Calculated properties

r2SCAN predicts that Na<sub>2</sub>HgO<sub>2</sub> (I4/mmm) has a bulk modulus B of 51 GPa.
an optimally tuned hybrid gives elpasolite K<sub>2</sub>LiScF<sub>6</sub> a calculated band gap of 12.91 eV.
HSE06 predicts that AgReO<sub>4</sub> scheelite has a formation energy from the elements of -1.25 eV per atom. In experiments on AgReO4 (I41/a), the formation enthalpy is -176 kcal/mol (298 K).
r2SCAN gives CoGa2Ge (P42/mnm) a centroid of the occupied cobalt d states of -2.45 eV.
PBE predicts that TlSe-type TlInTe<sub>2</sub> has a theoretical density of 6.87 g/cm³, an energy relative to competing phases of -58 meV/atom and an E<sub>coh</sub> per atom of 2.66 eV per atom.
PBE predicts that Ni<sub>3</sub>Re<sub>4</sub>O<sub>12</sub> (Im-3) has a calculated band gap of 0.00 eV.
r2SCAN gives CdMn<sub>3</sub>FeTaO<sub>8</sub> (R3m) a magnetic moment of 0.71 Bohr magnetons per atom.
HSE06 gives stibnite-type Bi<sub>2</sub>S<sub>3</sub> a calculated smallest direct gap of 2.04 eV. Experiment gives Bi2S3 (Pnma) a smallest direct gap of 1.7 eV (electrodeposited film).
diffusion Monte Carlo on cohesion (with LDA's fixed nodes) gives beta-Li<sub>3</sub>N an atomisation energy per atom calculated with diffusion QMC of 2.84 eV per atom.
HSE06 gives Na<sub>2</sub>TiN<sub>2</sub> (P4/nmm) a calculated smallest direct gap of 2.23 eV, a theoretical density of 3.33 g/cm³ and an energy relative to competing phases of 59 meV/atom.
r2SCAN gives NaMgCd<sub>3</sub>P<sub>3</sub> (R3m) a formation energy from the elements of -0.41 eV per atom.
HSE06 predicts that SrBiO<sub>3</sub> (R-3) has a magnetic moment of 0.00 Bohr magnetons per atom.
HSE06 predicts that Si2OF6 (R-3) has a calculated band gap of 9.43 eV.
r2SCAN+U gives Ba<sub>2</sub>MnCl<sub>6</sub> (Fm-3m) a volume per atom of 26.0 Å3/atom.
r2SCAN predicts that Ti<sub>2</sub>Bi (I4/mmm) (spin-unpolarized) has a volume per atom of 20.4 Å3/atom.
r2SCAN+rVV10, averaged at 300 K predicts that CaBiO<sub>2</sub>Br (I4mm) has a mean hole effective mass m<sub>h</sub>* of 2.59 mₑ.